DFT results

## Ru-Ni compound Ru3Ni5 in Cmmm, no. 65
PET-OMat-S (machine-learned potential) results
ΔEf: 0.14 eV/atom

## Ta-Co-Al compound Ta3Co4Al in P4/mmm, no. 123
MACE-MPA-0 (machine-learned potential) results
ΔEf: -0.30 eV/atom

## zirconium chromium germanide (ZrCr6Ge6) in P6/mmm, no. 191
PBEsol results
ΔEf: -0.26 eV/atom

## BrI in P63/mmc, no. 194
RPA@r2SCAN results
remark: doubtful: it includes the strain energy of another functional's geometry
ΔEf: 0.36 eV/atom
experimental value: BrI (Cmc21): formation enthalpy = -10.5 kJ/mol (298 K)

## hafnium palladium silicide (Hf2PdSi2) in C2/m, no. 12
r2SCAN results
ΔEf: -0.89 eV/atom

## Cl2HK in P21/m, no. 11
LDA results
remark: doubtful: it includes the strain energy of another functional's geometry
ΔEf: -1.42 eV/atom

## Y2Hf3ZrRh6 in I4mm
r2SCAN results
ΔEf: -0.92 eV/atom

## Sc5TiRu8In2 in P2/m
MACE-MPA-0 (machine-learned potential) results
ΔEf: -0.44 eV/atom